DFT results

La5Ag (P4/mmm), point defect Zn_Ag, 1 in 4; DFT (r2SCAN); lattice constant a 3.801 Å; lattice constant c 14.02 Å; mean distance from the doped site to its 8 nearest neighbours 3.258 Å; change in volume per atom 0.166 %
PbSnS2 (R-3m); DFT (r2SCAN); lattice constant a 4.168 Å; lattice constant c 40.85 Å
GaAlB2P4 (Pm); DFT (r2SCAN); lattice constant a 6.112 Å; lattice constant b 3.531 Å; lattice constant c 6.256 Å
Sr2AlGeAs (P21/m); DFT (r2SCAN); lattice constant a 7.671 Å; lattice constant b 4.283 Å; lattice constant c 9.506 Å; density 3.896 g/cm³; mean distance to the nearest neighbour 2.665 Å; β of the conventional cell 107.3 °
Pb7SSe5Te (Cm); DFT (r2SCAN); lattice constant a 7.593 Å; lattice constant b 4.384 Å; lattice constant c 25.17 Å
AuZn5 (P-62m), point defect Al_Zn (next to 3 Au and 9 Zn), 6.67% Al; DFT (r2SCAN); lattice constant a 4.652 Å; lattice constant c 4.726 Å; mean distance from the doped site to its 12 nearest neighbours 2.765 Å; change in volume per atom 1.760 %
Co2AlGe (Fm-3m), point defect Si_Al, 1 in 8; DFT (r2SCAN); lattice constant a 5.682 Å; mean distance from the doped site to its 8 nearest neighbours 2.391 Å; change in volume per atom -0.297 %
MgY8S4 (I4/m); DFT (PBEsol); lattice constant a 13.02 Å; lattice constant c 3.821 Å; density 4.430 g/cm³; mean distance to the nearest neighbour 2.722 Å; shortest distance between two atoms 2.651 Å
ZrNi2Si3 (C2/m); DFT (r2SCAN); lattice constant a 5.352 Å; lattice constant b 5.351 Å; lattice constant c 11.98 Å
CoAg2Cu (Cm), Au substituting for Cu, 1 in 9; DFT (r2SCAN); lattice constant a 4.756 Å; lattice constant b 2.756 Å; lattice constant c 9.122 Å; mean distance from the doped site to its 12 nearest neighbours 2.812 Å; change in volume per atom 1.723 %
omega-phase Ti, point defect Li_Ti (14-fold site), 5.56% Li; DFT (r2SCAN); lattice constant a 4.541 Å; lattice constant c 2.833 Å; mean distance from the doped site to its 14 nearest neighbours 2.983 Å; change in volume per atom -0.893 %
CuZn2BSe4 (C2); DFT (r2SCAN); lattice constant a 7.674 Å; lattice constant b 10.72 Å; lattice constant c 5.426 Å; density 5.481 g/cm³; mean distance to the nearest neighbour 2.220 Å; mean distance from Zn to its 4 nearest neighbours 2.461 Å